Calculations on CrTeAt [No. 109] with DFT-HSE06 yield a calculated smallest direct band-gap energy E<sub>g</sub>,dir of 1.06 eV. Calculations on moissanite-6H (silicon carbide) with DFT-HSE06 yield a calculated smallest direct band-gap energy E<sub>g</sub>,dir of 4.12 eV. Measurements on SiC (cubic, F-43m) find a smallest direct gap of 6.0 eV (300 K). Calculations on LiAlH<sub>4</sub> (lithium aluminium hydride) [No. 60] with DFT-HSE06 yield a calculated smallest direct band-gap energy E<sub>g</sub>,dir of 5.38 eV. With DFT-r2SCAN, we obtain for KAlBi [P21/c] a calculated smallest direct band-gap energy E<sub>g</sub>,dir of 0.97 eV. Calculations on InCuGe<sub>2</sub>P<sub>4</sub> [No. 82] with r²SCAN+rVV10 yield a calculated smallest direct band-gap energy E<sub>g</sub>,dir of 1.16 eV. Calculations on Tl2SnS3 [Pnma] with r²SCAN+rVV10 yield a calculated smallest direct band-gap energy E<sub>g</sub>,dir of 0.93 eV. In experiments on Tl2SnS3 (monoclinic, C2/m), the band gap is 1.44 eV. With DFT-HSE06, we obtain for Cs5Ag5ZnAs4 [P2/m] a calculated smallest direct band-gap energy E<sub>g</sub>,dir of 2.03 eV. With DFT-HSE06, we obtain for La2Fe3O7 [P21] a calculated smallest direct band-gap energy E<sub>g</sub>,dir of 2.50 eV. With r²SCANh, we obtain for AgZn2InS4 [P-3m1] a calculated smallest direct band-gap energy E<sub>g</sub>,dir of 1.19 eV, a theoretical density of 4.84 g/cc and a decomposition energy (negative if stable) of 35 meV per atom. With DFT-r2SCAN, we obtain for NbIn<sub>2</sub>O<sub>5</sub> [No. 60] a calculated smallest direct band-gap energy E<sub>g</sub>,dir of 2.53 eV. Calculations on Sb<sub>2</sub>Se<sub>3</sub> (antimony triselenide) [No. 64] with SCAN yield a calculated smallest direct band-gap energy E<sub>g</sub>,dir of 0.28 eV. As measured, Sb2Se3 (phase not stated) has a smallest direct gap of 1.17 eV (polycrystal, stoichiometric). Calculations on FeZnBi<sub>2</sub>Te<sub>5</sub> [No. 164] with HSE06+D3 yield a calculated smallest direct band-gap energy E<sub>g</sub>,dir of 1.03 eV and a theoretical density of 7.50 g/cc. Calculations on β-silver cadmium iodide [No. 121] with DFT-HSE06 yield a calculated smallest direct band-gap energy E<sub>g</sub>,dir of 2.82 eV and a bandgap calculated with spin–orbit coupling (SOC) of 2.52 eV. With DFT-r2SCAN, we obtain for AlBN<sub>2</sub> [No. 26] a calculated smallest direct band-gap energy E<sub>g</sub>,dir of 3.37 eV. Calculations on pyroxene-type GaBiO<sub>3</sub> with DFT-HSE06 yield a calculated smallest direct band-gap energy E<sub>g</sub>,dir of 3.15 eV. With r²SCAN+U+rVV10, we obtain for VSn<sub>2</sub>O<sub>6</sub> [No. 31] a calculated smallest direct band-gap energy E<sub>g</sub>,dir of 1.09 eV.